DFT results

A tantalum-for-vanadium substitution (site 1 of 3) in TiV3O8 (P1) (substitution level 1/9) was studied in PBEsol (remark: doubtful: it relaxed to a cell whose proportions differ from the given one's by over 8%), where its density of states within about 0.4 eV of the Fermi level equals 0.386 states/eV per atom, its spin polarisation near the Fermi level equals 89.88 %, its net spin moment of the cell equals 9 μB and its largest spin moment on one atom equals 0.950 μB.